detailed balance with unit sticking on rev-vdW-DF2 run on AlH2(N(CH3)2)* on mixed Al/Co-terminated CoAl(110) (remark: this method missed its lab check on binding energies) finished: log10 of the desorption rate constant in s⁻¹ (200 °C) = -21.0, log10 of the desorption rate constant in s⁻¹ (300 °C) = -14.5, log10 of the desorption rate constant in s⁻¹ (400 °C) = -10.0